crystal  symmetry  functional  lightness (L*)  CIE 1976 a* coordinate  CIELAB yellow-blue coordinate b*  chroma C*
WMo14Al intermetallic  P4/mmm  r²SCAN  81  3  1  3
Yb2Sn intermetallic  P63/mmc  r²SCAN  78  -4  -3  5
CaScZrPt2 intermetallic  I-4m2  r²SCAN  73  -7  11  13
TiNi5Si  P4/mmm  r²SCAN  85  -2  2  3
Co3Pt intermetallic  Pmmn  r²SCAN  87  -1  1  2
ScZn11Al intermetallic  C2/m  r²SCAN  86  -1  -2  2
BaRh6As4  P-6m2  r²SCAN  78  -4  2  4
Y3ZnIn2 intermetallic  P-3m1  r²SCAN  80  1  -1  1
LaScZnAl intermetallic  F-43m  r²SCAN  79  4  -2  5
MgAg9In2 intermetallic  P4/mmm  r²SCAN  92  0.00  17  17
TiRh4Pt4 intermetallic  Cm  r²SCAN  88  0.00  1  1
Ni4SbAs  Imma  r²SCAN  78  1  7  7
BaAgAuBi2  P21/m  r²SCAN+rVV10  74  3  -4  5
yttrium iridium boride (Y2Ir5B4)  Fmmm  r²SCAN  76  -1  2  2
yttrium palladium telluride (Y5Pd2Te)  I4/mcm  r²SCAN  75  -2  11  11
V2Mn intermetallic  I4/mmm  r²SCAN  82  -1  1  1